Formula & Case & Theory & Remark & Pseudocubic short-axis length [Å] & Intermediate pseudo-cubic cell parameter [Å] & Longest cell edge in the pseudocubic setting [Å] \\
\hline
orthorhombic antipolar Hf$_{0.5}$Zr$_{0.5}$O$_{2}$ (space group No. 61, Pbca) containing silicon on 6.25% of its cation sites & lattice-matched to the polar phase's (001) plane under +1% biaxial strain, own minimum-energy orientation, cation disorder from a single Hf$_{15}$Zr$_{15}$Si$_{2}$O$_{64}$ SQS & r2SCAN+rVV10 & not checked against measurements & 4.942 & 5.073 & 5.347 \\
antipolar orthorhombic HfO$_{2}$ (Pbca) with 12.5 cat.% La, 6.25 cat.% Ce and charge-compensating oxygen vacancies (3.12% of O sites) & no applied stress, one SQS realization with cell contents Hf$_{26}$La$_{4}$Ce$_{2}$O$_{62}$ & PBEsol & not checked against measurements & 5.103 & 5.165 & 5.275 \\